crystal, case, functional, remark, mean phonon-defect scattering rate (2 THz) [ns⁻¹], mean phonon-defect scattering rate (3 THz) [ns⁻¹], mean phonon-defect scattering rate (4 THz) [ns⁻¹], mean phonon-defect scattering rate (6 THz) [ns⁻¹], mean phonon-defect scattering rate (8 THz) [ns⁻¹], mean phonon-defect scattering rate (12 THz) [ns⁻¹]
4H-SiC, "point defect P(Si), 4H polytype, quasi-cubic (k) Si site, charge +1, no free-carrier scattering, 1e20 defects/cm³", PBEsol (partly with r2SCAN force constants) + T-matrix and Boltzmann transport, the same calculation in r2SCAN missed its lab check on dopants that give free carriers; the defect's scattering is probably a little low, 0.0045, 0.024, 0.083, 0.62, 3.8, 5.8